Task: estimate the PW91 result for PdNi (#166).
Answer: computed energy gap 0.0 eV

Task: estimate the PET-OMat-S (machine-learned potential) result for CePtIn (#189) (+0.5% equibiaxial strain in (0001)).
Answer: energy relative to the unstrained structure 0.317 meV atom⁻¹ and average in-plane stress (tensile positive) 0.450 GPa

Q: What does GGA-PBEsol give for zinc-blende Si0.5Ge0.5 (-2.25% equibiaxial strain in (001))?
A: The lowest optical phonon frequency at Γ (imaginary shown as negative) is 419.2 cm^-1.

Task: estimate the PET-OMAD-S (machine-learned potential) result for CuPS2 (#38).
Answer: lowest optical phonon frequency at Γ (imaginary shown as negative) -296.7 cm^-1

Q: What does r²SCAN give for double perovskite barium nickel tungstate?
A: The highest spin magnetic moment among all atomic sites is 1.700 μ_B.
Experimentally, it has an ordered moment of 2.3 μB (perovskite, for Ni, neutron diffraction).

Task: estimate the DFT-LDA result for sodium metaphosphate (#167) (-1.5% equibiaxial strain in (0001)).
Answer: computed Eg^dir 3.763 eV

Task: estimate the revTPSS result for GeSe (P63/mmc).
Answer: density of states N(E) averaged over approximately EF ± 0.2 eV 0.143 states/eV per atom

Task: estimate the GGA-PBEsol result for SrCoSeO2 (#123) (with the lattice vectors of SrCoSO2) (remark: doubtful: the average over energy may be far from the value at the Fermi level itself, and can even change the other way).
Answer: density of states N(E) averaged over approximately EF ± 0.4 eV 0.780 states/eV per atom